Computed values

Q: What does r2SCAN give for the Mo2N (fcc metal with ordered N in half of its octahedral holes)(001) / fcc Rh(111) junction (listed from the bottom up, matched at 5:15 surface cells, strained by up to 1.9%, each crystal's close-packed rows turned from the last one's by 4°) (remark: an idealized interface)?
A: The areal net Bader charge density of the lower Mo₂N slab is 2.5 e/nm² and the Bader charge per area on the upper Rh (positive = electron loss) is -2.5 e/nm².